Calculated properties

Task: estimate the transition-state theory on r²SCAN+rVV10 result for the reaction Hf(NMe2)4 → C8H23HfN4* + H* (by C-H scission; Hf(NMe2)4 = tetrakis(dimethylamido)hafnium) at a full inhibitor layer of iodoethane (bound by EtI → C2H4* + I* + ½ H2; 2.7 per nm²), less one molecule per cell, on bare W(110) (1.48 nm² cell, gas at 10 Pa) (remark: not checked against measurements; assumes that the H is carried off; the inhibitors move aside, over an unknown barrier; the reference layer relaxed to a lower form; with estimated vibrations).
Answer: common logarithm of the net per-site reaction rate in s⁻¹ at 150 °C, competition from other reactions ignored -1.7, common logarithm of the net per-site reaction rate in s⁻¹ at 250 °C, competition from other reactions ignored -2.7 and common logarithm of the net per-site reaction rate in s⁻¹ at 350 °C, competition from other reactions ignored -3.3

Task: estimate the transition-state theory on optB88-vdW//r²SCAN+rVV10 result for the reaction [C4H9S]* + Ru(EtCp)2 → EtCp* + [C4H9S]Ru(EtCp) (Ru(EtCp)2 = bis(ethylcyclopentadienyl)ruthenium) at a full inhibitor layer of butanethiol (bound by BuSH + OH* → C4H9S* + H2O; 3.0 per nm²) on hydroxylated monoclinic ZrO2(-111), with 4.5 bridging OH per nm² (1.33 nm² cell, gas at 10 Pa) (remark: not checked against measurements; no saddle was found; the products lie above the transition state; with estimated vibrations).
Answer: common logarithm of the net per-site reaction rate in s⁻¹ at 150 °C, competition from other reactions ignored -31.1, common logarithm of the net per-site reaction rate in s⁻¹ at 250 °C, competition from other reactions ignored -24.3 and common logarithm of the net per-site reaction rate in s⁻¹ at 350 °C, competition from other reactions ignored -19.7

Task: estimate the transition-state theory on optB88-vdW//r²SCAN+rVV10 result for the reaction MoCl5 → MoCl4* + Cl* at a full inhibitor layer of ethanol (bound by EtOH → C2H5O* + ½ H2; 4.7 per nm²) on clean (111) facet of Cu (1.48 nm² cell, gas at 10 Pa) (remark: not checked against measurements; an unconfirmed saddle; the inhibitors move aside, over an unknown barrier; the product can fall back, so it assumes a further step that takes 1 s; with estimated vibrations).
Answer: common logarithm of the net per-site reaction rate in s⁻¹ at 250 °C, competition from other reactions ignored -4.5, common logarithm of the net per-site reaction rate in s⁻¹ at 400 °C, competition from other reactions ignored -3.4 and common logarithm of the net per-site reaction rate in s⁻¹ at 550 °C, competition from other reactions ignored -3.1

Q: What does transition-state theory on optB88-vdW//r²SCAN+rVV10 give for the reaction Si(nBu)(OH)3 → C4H11O3Si* + H* (by O-H scission, opening one of the surface's Si-O bonds; Si(nBu)(OH)3 = butyltrihydroxysilane) on amorphous SiO2 with 4.1 OH per 100 Å² of surface (1.45 nm² cell, gas at 10 Pa) (remark: r2SCAN+rVV10 missed its lab check on sticking probabilities; one patch of a glass that a learned potential made; the product can fall back, so it assumes a further step that takes 1 s; the slab has a lower form)?
A: The common logarithm of the net per-site reaction rate in s⁻¹ at 150 °C, competition from other reactions ignored is 1.6, the common logarithm of the net per-site reaction rate in s⁻¹ at 250 °C, competition from other reactions ignored is 0.3, the common logarithm of the net per-site reaction rate in s⁻¹ at 350 °C, competition from other reactions ignored is -2.3 and the common logarithm of the net per-site reaction rate in s⁻¹ at 450 °C, competition from other reactions ignored is -4.2.

Q: What does transition-state theory on optB88-vdW//r²SCAN+rVV10 give for the reaction [C4H9S]* + RuCp2 → C5H5* + [C4H9S]Ru(C5H5) (RuCp2 = bis(cyclopentadienyl)ruthenium) at a full inhibitor layer of butanethiol (bound by BuSH → C4H9S* + ½ H2; 5.6 per nm²) on bare TiN(100) slab (1.78 nm² cell, gas at 10 Pa) (remark: not checked against measurements; from a constrained structure, not a true saddle; the final products' energy is unknown; the reference layer relaxed to a lower form; with estimated vibrations)?
A: The common logarithm of the net per-site reaction rate in s⁻¹ at 150 °C, competition from other reactions ignored is -77.5, the common logarithm of the net per-site reaction rate in s⁻¹ at 250 °C, competition from other reactions ignored is -62.6 and the common logarithm of the net per-site reaction rate in s⁻¹ at 350 °C, competition from other reactions ignored is -52.5.

Task: estimate the transition-state theory on r²SCAN+rVV10 result for the reaction HfCl4 → HfCl3* + Cl* at a full inhibitor layer of ethanol (bound by EtOH + OH* → C2H5O* + H2O; 5.9 per nm²), less one molecule per cell, on amorphous HfO2 with 6.7 OH per nm² (1.19 nm² cell, gas at 10 Pa) (remark: not checked against measurements; one patch of a glass that a learned potential made; the product can fall back, so it assumes a further step that takes 1 s; the top may be a constrained point on the way into the layer; with estimated vibrations).
Answer: common logarithm of the net per-site reaction rate in s⁻¹ at 150 °C, competition from other reactions ignored -2.9, common logarithm of the net per-site reaction rate in s⁻¹ at 250 °C, competition from other reactions ignored -4.9 and common logarithm of the net per-site reaction rate in s⁻¹ at 350 °C, competition from other reactions ignored -6.3

Task: estimate the transition-state theory on r²SCAN+rVV10 result for the reaction RuO4 → RuO4* (between the inhibitors) at a full inhibitor layer of hexafluoroacetylacetone (enol) (bound by Hhfac → C5HO2F6* + ½ H2; 2.5 per nm²) on bare Ru(0001) (1.57 nm² cell, gas at 10 Pa) (remark: not checked against measurements; from a constrained structure, not a true saddle; the top may be a constrained point on the way into the layer; with estimated vibrations).
Answer: common logarithm of the net per-site reaction rate in s⁻¹ at 150 °C, competition from other reactions ignored -3.1, common logarithm of the net per-site reaction rate in s⁻¹ at 250 °C, competition from other reactions ignored -2.4 and common logarithm of the net per-site reaction rate in s⁻¹ at 350 °C, competition from other reactions ignored -1.9

Q: What does transition-state theory on r²SCAN+rVV10 give for the reaction Hf(NMe2)4 → C8H23HfN4* + H* (by C-H scission; Hf(NMe2)4 = tetrakis(dimethylamido)hafnium) at a full inhibitor layer of bis(dimethylamino)dimethylsilane (bound by SiMe2(NMe2)2 → SiC6H17N2* + ½ H2; 2.0 per nm²) on bare Mo(110) (1.54 nm² cell, gas at 10 Pa) (remark: not checked against measurements; a product has no bond to the surface, and might desorb; an unconfirmed saddle; assumes that the H is carried off; the inhibitors move aside, over an unknown barrier; with estimated vibrations)?
A: The common logarithm of the net per-site reaction rate in s⁻¹ at 150 °C, competition from other reactions ignored is -16.5, the common logarithm of the net per-site reaction rate in s⁻¹ at 250 °C, competition from other reactions ignored is -14.5 and the common logarithm of the net per-site reaction rate in s⁻¹ at 350 °C, competition from other reactions ignored is -13.2.

Q: What does transition-state theory on r²SCAN+rVV10 give for the reaction [C4H9O3P]H* + Mo(NtBu)2(NMe2)2 → [C4H9O3P]Mo(NtBu)2(NMe2)* + HNMe2 (Mo(NtBu)2(NMe2)2 = bis(tert-butylimido)bis(dimethylamido)molybdenum) at a full inhibitor layer of butylphosphonic acid (bound by BuPO3H2 + OH* → PC4H10O3* + H2O; 5.4 per nm²), less one molecule per cell, on amorphous Al2O3 with 7.2 OH per 100 Å² of surface (1.11 nm² cell, gas at 10 Pa) (remark: not checked against measurements; a chelated product may be lower; an upper limit; crowded by its periodic images; one patch of a glass that a learned potential made; the reference layer relaxed to a lower form; the slab has a lower form; with estimated vibrations)?
A: The common logarithm of the net per-site reaction rate in s⁻¹ at 150 °C, competition from other reactions ignored is 4.2, the common logarithm of the net per-site reaction rate in s⁻¹ at 250 °C, competition from other reactions ignored is 4.1 and the common logarithm of the net per-site reaction rate in s⁻¹ at 350 °C, competition from other reactions ignored is 4.1.

Task: estimate the transition-state theory on rev-vdW-DF2//r²SCAN+rVV10 result for the reaction Hf(NMe2)4 → C8H23HfN4* + H* (by C-H scission; Hf(NMe2)4 = tetrakis(dimethylamido)hafnium) at a full inhibitor layer of aniline (bound by aniline + OH* → C6H6N* + H2O; 3.8 per nm²), less one molecule per cell, on non-crystalline RuO2 skin on Ru(0001) carrying 3.8 OH groups per nm² (native oxide of ruthenium, modelled) (1.57 nm² cell, gas at 10 Pa) (remark: not checked against measurements; its electronic state is in doubt; one patch of a glass that a learned potential made; the product can fall back, so it assumes a further step that takes 1 s; with estimated vibrations).
Answer: common logarithm of the net per-site reaction rate in s⁻¹ at 150 °C, competition from other reactions ignored -5.8, common logarithm of the net per-site reaction rate in s⁻¹ at 250 °C, competition from other reactions ignored -8.2 and common logarithm of the net per-site reaction rate in s⁻¹ at 350 °C, competition from other reactions ignored -9.8

Q: What does transition-state theory on r²SCAN+rVV10 give for the reaction N-H* + Hf(MeCp)2Me(OMe) → N-Hf(MeCp)2Me* + MeOH (Hf(MeCp)2Me(OMe) = methoxo(methyl)bis(methylcyclopentadienyl)hafnium) at a full inhibitor layer of acetylacetone (enol) (bound by Hacac + NH2* → C5H7O2* + NH3; 3.4 per nm²), less one molecule per cell, on a-Si3N4 with 4.3 NH2/nm² and 4.3 NH/nm² (1.16 nm² cell, gas at 10 Pa) (remark: not checked against measurements; a higher saddle may lie on the way; a spectator ligand has slipped on or left its metal; its edge-sharing tetrahedra may be unusually reactive; one patch of a glass that a learned potential made; the slab has a lower form; with estimated vibrations)?
A: The common logarithm of the net per-site reaction rate in s⁻¹ at 150 °C, competition from other reactions ignored is -35.0, the common logarithm of the net per-site reaction rate in s⁻¹ at 250 °C, competition from other reactions ignored is -29.3 and the common logarithm of the net per-site reaction rate in s⁻¹ at 350 °C, competition from other reactions ignored is -25.4.

Task: estimate the transition-state theory on optB88-vdW//r²SCAN+rVV10 result for the reaction Hf(NO3)4 → HfN4O12* (with its ring open) on bare Co(0001) (0.84 nm² cell, gas at 10 Pa) (remark: r2SCAN+rVV10 missed its lab check on sticking probabilities; a lower path may exist; a lower, reacted state exists).
Answer: common logarithm of the net per-site reaction rate in s⁻¹ at 150 °C, competition from other reactions ignored 4.1, common logarithm of the net per-site reaction rate in s⁻¹ at 250 °C, competition from other reactions ignored 4.0, common logarithm of the net per-site reaction rate in s⁻¹ at 350 °C, competition from other reactions ignored 4.0 and common logarithm of the net per-site reaction rate in s⁻¹ at 450 °C, competition from other reactions ignored 4.0

Task: estimate the transition-state theory on rev-vdW-DF2//r²SCAN+rVV10 result for the reaction Si-H* + B2H6 → Si-B2H5* + H2 on H/Si(100)-(2×1) at one H per dimer atom (1.18 nm² cell, gas at 10 Pa) (remark: this method missed its lab check on sticking probabilities; a lower path may exist; other bonds change too).
Answer: common logarithm of the net per-site reaction rate in s⁻¹ at 150 °C, competition from other reactions ignored -11.6, common logarithm of the net per-site reaction rate in s⁻¹ at 250 °C, competition from other reactions ignored -8.9, common logarithm of the net per-site reaction rate in s⁻¹ at 350 °C, competition from other reactions ignored -7.1 and common logarithm of the net per-site reaction rate in s⁻¹ at 450 °C, competition from other reactions ignored -5.7

Q: What does transition-state theory on HSE06-D3(BJ)//r²SCAN+rVV10 give for the reaction N-H* + Ru(tmm)(CO)3 → N-Ru(CO)3(tmm·H)* (Ru(tmm)(CO)3 = tricarbonyl(trimethylenemethane)ruthenium) on amorphous Si2N2O with 1.7 NH2, 3.4 OH and 3.4 NH per nm² (1.18 nm² cell, gas at 10 Pa) (remark: r2SCAN+rVV10 missed its lab check on sticking probabilities; a lower path may exist; its edge-sharing tetrahedra may be unusually reactive; one patch of a glass that a learned potential made; the product can fall back, so it assumes a further step that takes 1 s; the slab has a lower form; with estimated vibrations)?
A: The common logarithm of the net per-site reaction rate in s⁻¹ at 150 °C, competition from other reactions ignored is -17.4, the common logarithm of the net per-site reaction rate in s⁻¹ at 250 °C, competition from other reactions ignored is -16.7, the common logarithm of the net per-site reaction rate in s⁻¹ at 350 °C, competition from other reactions ignored is -16.3 and the common logarithm of the net per-site reaction rate in s⁻¹ at 450 °C, competition from other reactions ignored is -15.9.

Task: estimate the transition-state theory on optB88-vdW//r²SCAN+rVV10 result for the reaction O-H* + MoOCl4 → O-MoCl4(OH)* on OH-terminated a-WO3 (4.1 OH/nm²) as a model for tungsten native oxide (1.46 nm² cell, gas at 10 Pa) (remark: r2SCAN+rVV10 missed its lab check on sticking probabilities; one patch of a glass that a learned potential made; other bonds change too; the product can fall back, so it assumes a further step that takes 1 s; the saddle may be that of another motion; with estimated vibrations).
Answer: common logarithm of the net per-site reaction rate in s⁻¹ at 150 °C, competition from other reactions ignored -9.3, common logarithm of the net per-site reaction rate in s⁻¹ at 250 °C, competition from other reactions ignored -10.3, common logarithm of the net per-site reaction rate in s⁻¹ at 350 °C, competition from other reactions ignored -10.9 and common logarithm of the net per-site reaction rate in s⁻¹ at 450 °C, competition from other reactions ignored -11.4